According to HSEsol, La3Si2F [P-4m2] (remark: doubtful: the step to a band edge, which was taken from another method's bands, may not hold here) has a calculated band gap of 0.00 eV.